Compound  Symmetry  System  Functional  Remark  Result
HfPtGa  P-62c  -  r2SCAN meta-GGA  -  shear modulus of elasticity 87 GPa; elastic modulus 226 GPa
Zr19Te20  P63/mmc  (0001) surface  r2SCAN meta-GGA  -  electron work function 4.82 eV
copper zinc selenide (CuZn32Se32)  R3m  (01-12) face  PET-MAD, on structures that it relaxed and DFT didn't  on the first side of (01−12), next to Cu  MLIP activation barrier E_a for CH4 dissociation from the gas phase at MLIP-optimized geometries 1.22 eV; dissociation barrier of adsorbed CH4 (MLIP, on MLIP-relaxed structures) 1.51 eV; transition-state energy for CH4 dissociation (MLIP energies and geometries) 1.22 eV
CsAlSe2  C2/c  -  r2SCAN meta-GGA  -  net magnetic moment μ 0.00 μ_B/atom
copper magnesium aluminum telluride (CuMg2AlTe4)  Pc  -  r2SCAN+rVV10  -  mass density 4.48 g/cm^3; signed distance to the hull of all other phases (positive above) 21 meV per atom; atomization energy per atom 3.38 eV/atom
titanium tungsten carbide (TiW4C5)  P-6m2  (0001) face  r2SCAN meta-GGA  -  surface energy 4.25 J/m^2
LiSm4Ni  F-43m  -  r2SCAN meta-GGA  -  shear modulus of elasticity 14 GPa; elastic modulus 37 GPa
PdIn14Ge6S28  P-1  (0 0 1) face  r2SCAN meta-GGA  -  ionisation energy 5.51 eV
intermetallic PtTlBi  F-43m  -  r2SCAN+rVV10  -  mass density 13.56 g/cm^3; atomization energy per atom 3.80 eV/atom; DOS at E_F 0.412 per eV per atom
intermetallic MnSn  Pnma  -  r2SCAN meta-GGA  -  mass density 7.23 g/cm^3; signed distance to the hull of all other phases (positive above) 76 meV per atom; atomization energy per atom 3.22 eV/atom; DOS at E_F 0.41 per eV per atom
SnSi7  P-43m  -  r2SCAN meta-GGA  -  K_0 87 GPa
Mg3Ga2P4  R-3m  -  HSE06 hybrid DFT  -  theoretical E_g (direct) 0.93 eV; theoretical SOC-corrected band gap 0.34 eV